Calculated properties

| Crystal | Case | Method | Remark | Result |
|---|---|---|---|---|
| interstitial O near the a-HfO2/a-InGaZnO4 interface | 0.8 Å into the amorphous InGaZnO4 from interface 2, bonded to 1 Hf + 1 In + 1 O at charge +1, bonded to 1 Ga + 2 Hf at charge -2 | HISS | one site in one model; one charge is only metastable; the glass itself may hold the carrier; includes a wider rearrangement of the stack; the defect moves or rebonds away from this site; its depth differs with its charge; the same calculation in HSE06 missed its lab check | Et − Ev (0/-1), a-InGaZnO4 4.17 eV |
| O-deficient site (V_O) with added N close to the a-SiO2/a-InGaZnO4 interface | within non-crystalline InGaZnO4, 2.2 Å from interface no. 2 | HISS | one site in one model; the passivant doesn't stay bonded at the defect; includes a wider rearrangement of the stack; an unsure charge correction; the same calculation in HSE06 missed its lab check | Et − Ev (+5/+4), a-InGaZnO4 2.06 eV; Et − Ev (+4/0), a-InGaZnO4 2.38 eV |
| substitutional N on an O site with added F near the amorphous Al2O3/amorphous InGaZnO4 interface | within non-crystalline InGaZnO4, 6.5 Å from interface no. 1 | TASK | one site in one model; the glass itself may hold the carrier; includes a wider rearrangement of the stack; an unsure charge correction; its depth differs with its charge; the same calculation in HSE06 missed its lab check | Et − Ev (+6/+4), a-InGaZnO4 0.55 eV; Et − Ev (+4/+2), a-InGaZnO4 0.94 eV |